r2SCAN meta-GGA gives the (001) surface of V2Al5Ge5 (space group Cmcm) (ending in Al over Ge) an isotropic part of the surface stress tensor (positive for tension) of 2.1 N/m.